With HISS, we obtain for the (11-20) surface of Nb4SnC2S (P-6m2) (6.5 Å film) a calculated band-gap energy of 0.00 eV.
Calculations on the (001) surface of Sc3SeS2 (Immm) (5.6 Å film) with MS-B86bl yield a near-Fermi-level density of states (DOS, window half-width ≈ 0.2 eV) of 0.822 states/eV per atom.
Calculations on full-Heusler MnCo2Al with r2SCAN+rVV10 yield a near-Fermi-level density of states (DOS, window half-width ≈ 0.4 eV) of 0.722 states/eV per atom, a spin polarisation in the vicinity of the Fermi level of 27.40 % and a maximum local spin moment of 2.894 μ_B.
Calculations on a (11-20)-oriented rhombohedral Au1 Ba2 P1 surface (R3m) (9.1 Å thick film) with DFT (LDA) yield an electron affinity of 2.33 eV.
With BEEF-vdW, we obtain for BaNiGa2 (R-3m) a calculated band-gap energy of 0.00 eV.
Calculations on the O_i (q = 0) defect in orthorhombic Fe2 Hf1 O6 Pb1 (Amm2) (30-atom host supercell, chemical potentials taken from the elemental phases) with DFT-HSE06 (remark: not the ground state; doubtful: it includes the strain energy of another functional's geometry) yield an E_f of 0.76 eV.
Calculations on the (110) surface of HfNbMn2 (Fm-3m) (6.5 Å film) with DFT-r2SCAN yield a near-Fermi-level density of states (DOS, window half-width ≈ 0.2 eV) of 0.873 states/eV per atom, a spin polarisation in the vicinity of the Fermi level of -41.99 % and a maximum local spin moment of 2.863 μ_B.
Calculations on triclinic Al2 Br1 I1 Te2 (P1) with HSE06+D3 yield a lattice constant a of 4.095 Å, a cell length b of 6.914 Å, a lattice parameter c of 8.242 Å, a density ρ of 3.799 g/cm³, an average nearest-neighbor distance of 2.467 Å and an average distance between each Br atom and its closest neighbour of 2.261 Å.
Calculations on a (11-20)-oriented rhombohedral Cd1 S2 Se1 Zn2 surface (R3m) (3.9 Å thick film) with DFT-r2SCAN yield an ionisation energy of 6.35 eV.
Calculations on a freestanding sheet of rhombohedral Al2 B4 N5 P1 (R3) (1 monolayer) with GW (G0W0 from r2SCAN) yield a calculated band-gap energy of 3.85 eV.
With r2SCAN+SOC, we obtain for monoclinic C4 Hf1 Mo1 Nb2 (C2/m) a near-Fermi-level density of states (DOS, window half-width ≈ 0.2 eV) of 0.405 states/eV per atom.
With DFT-HSE06, we obtain for the V_Mo (q = 0) defect (site 3 of 4) in orthorhombic Cr3 Mo5 N8 (Pmm2) (32-atom host supercell, chemical potentials taken from the elemental phases) (remark: doubtful: it includes the strain energy of another functional's geometry) an E_f of 1.69 eV.